Crystal, Symmetry, Theory, Remark, Result
Na3LiCl3Br, P4/mmm, PBEsol, -, aggregate shear-wave velocity V_S 2.492 km s⁻¹; Debye temperature derived from elastic moduli 294.8 K
TaZr2W3C3, P3m1, WC, -, density of states within about 0.2 eV of the Fermi energy 0.428 states/eV per atom
Fe3ZnY2, "R-3m, rhombohedral", HSE06, -, density of states within about 0.2 eV of the Fermi energy 0.519 states/eV per atom; spin polarisation of the electronic states near the Fermi level 6.30 %; maximum site-projected spin moment 3.140 Bohr magnetons
FeMn2C6As6, "P-31m, trigonal", mBEEF, doubtful: it includes the strain energy of another functional's geometry, formation energy from the elements 1.17 eV per atom